DFT results

Compound & Space group & Theory & Result \\
\hline
intermetallic Eu₃Ga₂ & C2/c & r²SCAN & absorption of a small sphere in water (400 to 700 nm) 24 μm²/μm³; absorption of a small sphere in water (700 to 1350 nm) 6.3 μm²/μm³ \\
ordered CaSn₀.₅Ge₀.₅ & Amm2 & r²SCAN & states at the Fermi level 0.38 per eV per atom \\
AgPdS₂O₈ & C2/m & r²SCAN & field gradient Vzz (Ag) 3.90 ×10²¹ V/m²; field gradient's asymmetry (Ag) 0.55; field gradient Vzz (S) -2.99 ×10²¹ V/m²; field gradient's asymmetry (S) 0.56; quadrupole coupling size (S) 5.01 MHz; highest NQR line (S) 2.63 MHz \\
scandium cobalt germanide (ScCoGe) & P6̄2m & r²SCAN & electrons per atom (filled shells, Ge 4p) 3.4; band centre from the Fermi level (filled shells, Ge 4p) -2.97 eV \\
GaCsS₂-mC16 & - & r2SCAN+rVV10 & elastic constant (C11) 25.9 GPa; elastic constant (C12) 12.3 GPa; elastic constant (C13) 15.1 GPa; elastic constant (C22) 28.6 GPa; elastic constant (C23) 8.2 GPa; elastic constant (C33) 61.0 GPa \\
Cu2MgV2O8 & C2/m & HSE & theoretical band gap 3.7 eV \\
ThIrGa & P-62m & r²SCAN & plasma frequency 3.13 eV; rms Fermi velocity 3.71 ×10⁵ m/s; resistivity times mean free path 19.2 ×10⁻¹⁶ Ω m²; lowest plasma frequency 2.89 eV; highest plasma frequency 3.56 eV; resistivity times mean free path along best axis 14.5 ×10⁻¹⁶ Ω m² \\
ordered Ta₀.₂₅Nb₀.₇₅C & Cmmm & r²SCAN & interband ε2 (3 eV) 8.0; interband ε2 (5 eV) 13 \\
intermetallic TiPd₂Cu & I4/mmm & r²SCAN & resistivity times mean free path along worst axis 16.6 ×10⁻¹⁶ Ω m² \\
KNi₃AlSi₃O₁₂H₂ & P1 & HSE & sizes of the largest moments within atomic spheres (Ni) 1.72 μB; sizes of the largest moments within atomic spheres (O) 0.13 μB \\
intermetallic Ba₂Mg₃Pt₂ & C2/m & r²SCAN & elastic constant (C11) 65.3 GPa; elastic constant (C12) 29.3 GPa; elastic constant (C13) 23.9 GPa; elastic constant (C22) 75.9 GPa; elastic constant (C23) 38.5 GPa; elastic constant (C33) 63.0 GPa \\
CdGa2SnAs4 & I-42m & r2SCAN+rVV10 & distance to the next valence band 0.00 eV \\
C₂₄H₁₈Cu₂I₂N₄O₃ & C2 & r2SCAN+rVV10 & electron mass (along b) 3.4 m_e; electron mass (at 19° from [10−1]) 11 m_e \\
CrMnNi2 & I4/mmm & r²SCAN & electrons per atom (filled shells, Cr 3d) 5.1; band centre from the Fermi level (filled shells, Cr 3d) -2.29 eV; electrons per atom (filled shells, Mn 3d) 5.6; band centre from the Fermi level (filled shells, Mn 3d) -3.02 eV; electrons per atom (filled shells, Ni 3d) 8.8; band centre from the Fermi level (filled shells, Ni 3d) -2.04 eV \\
palladium indium boride (Pd₆In₂B) & Fm3̄m & r²SCAN & states at the Fermi level per eV per atom of its element (Pd 4d) 0.29; states at the Fermi level per eV per atom of its element (In 5s) 0.029; states at the Fermi level per eV per atom of its element (In 5p) 0.49; states at the Fermi level per eV per atom of its element (B 2p) 0.26 \\
titanium nickel aluminum silicide (Ti₃NiAl₃Si₂) & P6̄2m & r²SCAN & elastic constant (C11) 238 GPa; elastic constant (C12) 95.7 GPa; elastic constant (C13) 105 GPa; elastic constant (C33) 194 GPa; elastic constant (C44) 114 GPa \\